First-principles data

According to RPBE//rev-vdW-DF2, the loss of one H atom from adsorbed CH₃CH₂OH to the Co(0001) surface, leaving CH₂CH₂OH* and H* has a transition-state energy relative to the adsorbed reactant of 1.18 eV and a transition-state energy referenced to the vapor-phase reactant of 1.24 eV.
According to ωB97X-D3(BJ), the gas-phase oxidative addition of CH₃CH₂I to Rh(CH₂CHCH₂)(CO) to form Rh(CH₂CHCH₂)(C₂H₅)I(CO) has an entropy of the singlet transition state relative to the separated reactants at 298 K and 1 bar of -189.6 J/(mol K) and a ZPVE term in the enthalpy barrier for the singlet channel with respect to infinitely separated reactants of 0.3 kJ mol⁻¹.
At the transition-state theory on ωB97M-V//r²SCAN+rVV10 level, the reaction N-H* + HfCl4 → N-HfCl3* + HCl at a full inhibitor layer of butylamine (bound by BuNH2 → C4H11N*; 1.7 per nm²) on amorphous Si₃N₄ with 4.3×10¹⁴ cm⁻² NH₂ and 4.3×10¹⁴ cm⁻² NH (supercell area 1.16 nm², p_gas = 10 Pa) (remark: not checked against measurements; its edge-sharing tetrahedra may be unusually reactive; no saddle was found; one patch of a glass that a learned potential made; the products lie above the transition state; the slab has a lower form; with estimated vibrations) shows a log10(net TOF / s⁻¹) at 150 °C, without competing reactions of 3.9, a log10(net TOF / s⁻¹) at 250 °C, without competing reactions of 4.1 and a log10(net TOF / s⁻¹) at 350 °C, without competing reactions of 4.1.
According to BEEF-vdW on rev-vdW-DF2 geometries, an ordered monolayer of the aminosilane C15H35NOSi (O-H* + R-SiMe2(NMe2) → O-SiMe2R* + HNMe2, R = 11-hydroxyundecyl) on hydroxylated α-quartz SiO₂(0001) (9.7 geminal silanols/nm²) (remark: not checked against measurements; a small difference, which magnifies errors) has an incremental reaction energy per added molecule (1.95 → 2.44 nm⁻², negative if exothermic) of -1.1 eV and an incremental reaction energy per added molecule (2.44 → 3.25 nm⁻², negative if exothermic) of 0.8 eV.